Computed values

According to r2SCAN meta-GGA, Be2Os(CN)6 (Immm, no. 71) has a magnetic moment per atom of 0.0 Bohr magnetons per atom.
According to r2SCAN meta-GGA, RaBa3N (Pmma) (no spin) has a computed E_gap of 0.0 eV.
According to r2SCAN meta-GGA, Ca2NiTiO6 (C2/m) has a mean atomic volume of 10 Å³ per atom.
According to r2SCAN meta-GGA, CaZn(SCN)4 (P-1, no. 2) has a computed E_gap of 3.8 eV.
According to r²SCAN with the coupling to phonons, Th2PdC2 (I4/mmm, no. 139) has an electronic heat capacity coefficient γel (r2SCAN functional) of 2.99 mJ/(mol K²).
At the r²SCAN+rVV10 level, BS (P4_2/m, no. 84) shows a mean atomic volume of 13 Å³ per atom.
At the a learned potential, at 300 K with vibrations, on a structure that the potential relaxed and DFT didn't level, LaO2H (P2_13, no. 198) shows a MLIP atomic volume at 300 K with phonon contributions of 13.23 Å³ per atom.
At the DFT (PBE) level, TlGeCl3 (R-3, no. 148) (window: 120 400) shows a Raman shift of the strongest line from 120 to 400 cm⁻¹ of 122 cm^-1, a scattering efficiency S of the strongest band at Raman shifts from 120 to 400 cm⁻¹ of 728.5 10⁻⁹ per cm and steradian, a total Raman dS/dΩ (non-LO modes, 120–400 cm⁻¹) of 1414.4 10⁻⁹ per cm and steradian, an area fraction of the most intense Raman band in the 120–400 cm⁻¹ range among all bands above 50 cm⁻¹ (excluding longitudinal modes) of 43 % and a highest zone-centre vibrational wavenumber excluding the longitudinal-optical (LO) shift of 287 cm^-1.
According to r²SCAN, for the best-conducting or the mean polarisation, LuRe2Si2 (I4/mmm, no. 139) (remark: above a zero of ε1 at 1.47 eV that is too damped to count) has a ħω_p of the lowest plasmon (most conductive polarisation or polarisation average) of 21.02 eV.
According to r²SCAN, for the best-conducting or the mean polarisation, L12 TiCo3 (wavelength: 633, thickness: 10) has a ħω_p of the lowest plasmon (most conductive polarisation or polarisation average) of 13.46 eV.
According to r2SCAN meta-GGA, Li2YInO4 (Imm2, no. 44) has a mass density of 4.99 g/cm3 and a cohesion energy of 5.15 eV per atom.
According to r2SCAN meta-GGA, CsLuCdTe3 (Cmcm) has a low-frequency dielectric constant of 12.
According to r2SCAN meta-GGA, Li2CuO2 (C2/m) has a mass density of 3.98 g/cm3, a decomposition energy (negative if stable) of 31 meV per atom and a cohesion energy of 4.07 eV per atom. When Li2CuO2 (Immm) is measured, the density is 3.68 g/cm³ (single crystal, X-ray diffraction).
According to r2SCAN meta-GGA, ZrNbGaC (P-6m2) has a min. optical phonon freq. (Γ point) of 77 cm^-1 and a highest zone-centre vibrational wavenumber excluding the longitudinal-optical (LO) shift of 594 cm^-1.
According to r2SCAN meta-GGA, LiCuAl2Si (P3m1, no. 156) has a magnetic moment per atom of 0.0 Bohr magnetons per atom.
At the DD-r²SCANH with spin-orbit coupling level, CaLa2O3Te (C2/m, no. 12) shows a minimum direct energy gap less the fundamental gap with the dielectric-dependent hybrid DD-r²SCANH of 0.23 eV.
At the HSE06 hybrid DFT level, IrI2Cl (P-1, no. 2) shows a computed smallest direct gap of 2.47 eV.
According to HSE06 hybrid DFT, Cs2CdH4 (I4/mmm) has a computed E_gap of 2.7 eV.
According to r²SCAN+rVV10 with independent particles and HSE06's gap, where absorption reaches 1 per μm, CsNbO2F2 (P4/mmm, no. 123) (gap: HSE06, wavelength: 589, thickness: 500) (remark: by direct transitions alone, 1.03 eV above the indirect gap) has a photon energy at which the absorption coefficient reaches 1 μm⁻¹ of 3.69 eV.
According to r²SCAN+rVV10, HgInTeCl3 (P2_1/m, no. 11) has a low-frequency dielectric constant of 9.
According to r²SCAN+rVV10, Cs4Br9Cl3 (Pm) has a mass density of 3.91 g/cm3, a decomposition energy (negative if stable) of 0 meV per atom and a cohesion energy of 2.47 eV per atom.
At the r²SCAN+rVV10 level, RbGeCl3 (P2_1/m, no. 11) shows a magnetic moment per atom of 0.0 Bohr magnetons per atom.
According to r²SCAN+rVV10, Ti2O3(OH)2·2H2O (C2/m) has a mean atomic volume of 9 Å³ per atom.
At the r²SCAN+rVV10 level, CsAgTiSe3 (Cmcm, no. 63) (remark: the magnetic order is undecided) shows a maximum on-site magnetic moment of 0.05 μB, a magnetisation μ0M of 0.00 T, a Fermi-level spin polarization magnitude of 49 % and a lowest energy among non-FM spin configurations, referenced to FM of 1 meV per magnetic atom.